Calculated properties

Compound, Theory, Remark, Result
gas-phase protolysis IrCp(CO)2 + N2H4 → Ir(NH2NH)(CO)2 + CpH, ωB97M-V//ωB97X-D3(BJ), this method missed its lab check on activation energies, singlet TS enthalpy relative to isolated reactants (T = 298 K) 116.1 kJ mol⁻¹
gas-phase reaction SiEtCl3 → SiHCl3 + C2H4, ωB97M-V//PBE0-D3(BJ), not checked against measurements, one-step activation enthalpy at 298 K 351.5 kJ mol⁻¹; Gibbs free energy of activation at 298 K and 1 bar (one step) 355 kJ mol⁻¹; Gibbs free energy of activation at 500 K and 1 bar (one step) 357 kJ mol⁻¹; Gibbs free energy of activation at 700 K and 1 bar (one step) 360 kJ mol⁻¹
gas-phase reaction Bi(NEtMe)3 + H2O → Bi(NEtMe)2(OH) + HNEtMe, ωB97M(2)//PBE0-D3(BJ), not checked against measurements; the barrier from the reactants' complex may be much higher, "enthalpy of activation, ΔH‡, at T = 298 K for a single step, with separated reactants as the zero of enthalpy 3.7 kJ mol⁻¹"
gas-phase reaction Mo(OMe)4 → MoH(OMe)3 + HCHO, CCSD(T)//PBE0-D3(BJ), not checked against measurements; the saddle lies below the separated products; a ground state's spin is unsure; the products need a change of spin, one-step activation enthalpy at 298 K 70.9 kJ mol⁻¹